Computed values

At the r²SCAN level, HfNbV4 in F-43m shows an interband contribution to ε_2 at 0.5 eV of 103, an interband contribution to ε_2 at 0.75 eV of 58, an interband contribution to ε_2 at 1 eV of 40, an interband contribution to ε_2 at 1.25 eV of 35, an interband contribution to ε_2 at 1.5 eV of 33 and an interband contribution to ε_2 at 2 eV of 38. At the r²SCAN level, La2Cu4Al3Sn in P-4m2, tetragonal shows an interband contribution to ε_2 at 0.5 eV of 59, an interband contribution to ε_2 at 0.75 eV of 36, an interband contribution to ε_2 at 1 eV of 23, an interband contribution to ε_2 at 1.25 eV of 19, an interband contribution to ε_2 at 1.5 eV of 18 and an interband contribution to ε_2 at 2 eV of 16.